With GLLB-SC, we obtain for SnSi3 [P-4m2, #115] a calculated smallest direct gap of 0.777 eV. With r²SCAN, we obtain for Ni3In2S2 [R-3m, #166] an energy of formation of -0.50 eV/atom.